DFT results

We ran HSE06 on wurtzite GaN co-doped with Ca (25% of cation sites) and Si (25% of cation sites) (stress-free, one quasi-random Ga24Ca12Si12N48 cell) (remark: not checked against measurements) and found that its stiffened longitudinal acoustic velocity along c is 7.78 km s⁻¹.
When gaseous TiCl2(OtBu)⁻ (triplet, anion of: (tert-butoxo)dichlorotitanium) is calculated with ωB97M-V//ωB97X-D3(BJ) (remark: the singlet is spin-contaminated, so the true gap may differ much), the ΔE_elec(singlet − triplet) is 0.20 eV.
We ran r2SCAN on an In atom (bonded to 5 O; 3.23 Å from the defect) at interstitial H (charge +1; as a hydroxyl; nearest metals Ga at 2.3 Å, In at 2.8 Å, In at 2.9 Å, In at 3.2 Å and In at 3.3 Å) in amorphous InGaZnO4 of low density (5.53 g/cm³) (remark: such values missed their lab check, which had only other elements; a learned potential made the glass; the sign means little, as η is near 1) and found that its C_Q (e²qQ/h) of ¹¹⁵In is 166 MHz and its EFG asymmetry parameter η is 0.96.
We ran PBEsol on the (221) surface of CoSi2 (fluorite structure, unreconstructed, terrace ending in a whole Si-Co-Si layer, vicinal to (111), second lowest-energy edge termination in PBEsol at midway chemical potentials, whose least coordinated atom is Si with 4 neighbours, with 1 more Si atom per period than the crystal and its terraces would have) (remark: not checked against measurements) and found that its specific surface energy (chemical potentials midway between the pure elements' limits) is 2.13 J/m2.
When the complex formed by a substitutional germanium atom and interstitial nitrogen in diamond cubic Si (charge 0, spin 1/2, about Cs symmetry, nucleus: N with 3 Si at 1.73 to 1.77 Å, part of the defect, 1.73 Å from the atom with the most spin) is calculated with HSE06 (remark: rough, as it's sensitive to the k-mesh), the isotropic hyperfine parameter A_iso of ¹⁴N is 5.39 MHz and the axial part b of the ¹⁴N hyperfine interaction (A∥ = a_iso + 2b) is 1.08 MHz.
We ran r2SCAN+rVV10 on the etch step (*O)3Hf(OH) + HF(g) → (*O)3HfF + H2O(g) (HF replacing OH; Hf in place of the reacting Si atom) on hydroxylated α-cristobalite SiO2(101) (4.9 OH/nm², single silanols) (1.63 nm² cell) and found that its length of the newly formed Hf–F bond in the product is 1.91 angstrom.
We ran r2SCAN+rVV10 on tetrakis(dimethylamido)hafnium adsorbed on a full inhibitor layer of (dimethylamino)trimethylsilane (bound by SiMe3(NMe2) → SiC3H9* + C2H6N*; 1.3 per nm²), less one molecule per cell, on clean C54-TiSi2(001) (1.57 nm² cell) (remark: the inhibitors move aside, over an unknown barrier; the slab has a lower form) and found that its shortest distance from the molecule's Hf to the surface's Si is 2.85 angstrom, its shortest distance from the molecule's N to the surface's Ti is 2.13 angstrom, its height of the precursor Hf atom above the topmost heavy atom of the undisturbed layer is -0.7 angstrom and its Q_Bader(adsorbate) is -0.29 e.
We ran LAK on r2SCAN geometries on a Ga atom (bonded to 5 O; 2.33 Å from the defect) at interstitial H (charge -1; as a hydroxyl; nearest metals Ga at 2.3 Å, In at 2.4 Å, In at 2.6 Å, Zn at 2.7 Å and In at 2.9 Å) in amorphous In-Ga-Zn oxide (In:Ga:Zn = 2:1:2) (remark: such values missed their lab check; a learned potential made the glass; metals trap two of the electrons, and in HSE06 such forms are almost never as stable as charge +1) and found that its gallium-71 quadrupolar coupling C_Q is -38.9 MHz.